Computed values

Task: estimate the HSE06 result for strontium replacing lanthanum in hexagonal Ga2Rh3La (space group #191) (substitution level 1/6).
Answer: electronic density of states near the Fermi level (within about 0.4 eV) 0.383 states/eV per atom

Q: What does HSE06 give for Li substituting for Mg (next to 12 Mg) in Mg3Sc2Ru (space group P4/mmm) (1 in 27)?
A: The electronic density of states near the Fermi level (within about 0.4 eV) is 0.344 states/eV per atom.

Q: What does HSE06 give for tetragonal Pt2YB2C (space group #139)?
A: The electronic density of states near the Fermi level (within about 0.4 eV) is 0.258 states/eV per atom, the G_VRH is 94.06 GPa, the modulus of elasticity (Hill average) is 246.8 GPa, the elastic stiffness coefficient c11 is 328.1 GPa, the elastic stiffness coefficient c12 is 184.1 GPa and the elastic stiffness coefficient c13 is 137.2 GPa.

Q: What does r2SCAN give for the (110) face of tetragonal Ir8Hf (space group #139) (11.6 Å thick film)?
A: The calculated band gap is 0.0 eV.

Task: estimate the r2SCAN result for the (110) face of cubic Ga2PdRu (space group #225) (10.7 Å thick film).
Answer: electron work function 4.9 eV

Q: What does PBEsol give for hexagonal Zn3SeTe2 (space group #186) (remark: doubtful)?
A: The static k value is 11.

Q: What does HSE06 give for Bi substituting for Ca in CaV2O5 (space group P21/m) (1 in 4)?
A: The calculated max. energy gap near EF is 2.300 eV and the calculated HOMO-LUMO gap is 0.000 eV.

Q: What does HSE06 give for a neutral missing aluminum atom (site 1 of 4) in monoclinic ordered Ga0.5Al0.5As0.875Sb0.125 (space group #8) (32-atom supercell)?
A: The calculated max. energy gap near EF is 1.202 eV and the calculated HOMO-LUMO gap is 0.000 eV.